First-principles data

orthorhombic Dy₃InS₆ [Pnnm], (1 1 0) slab, outermost layer S (out of In₂S₄), subsurface S, from the bulk band edges; HSE06 (remark: 4f levels left out); conduction band minimum below the vacuum level 4.54 eV
tetragonal Be₄SeTe₃ [P4̄m2], vanadium dopant on a beryllium site, on the 2g position, fractional coordinates 0, 0.5, 0.61; r²SCAN with HSE06 band edges; spectral width of the emission at room temperature (e⁻ capture, initial q = +1) 0.30 eV
tetragonal AsBiOSr₄ [I4mm], (1 0 1) slab, outermost layer Sr, subsurface As and, on the other side, outermost layer SrO, subsurface Sr; r²SCAN+rVV10; surface energy averaged over both terminations 0.75 J/m²; half the trace of the mean surface stress tensor (tensile positive) 0.4 N/m
tetragonal Al₂BiSb [I4̄2d], iron dopant on an aluminum site (Fe_Al), growth conditions most conducive to defect formation; r²SCAN+rVV10 with HSE06 band edges; defect formation enthalpy with the Fermi energy at midgap 2.55 eV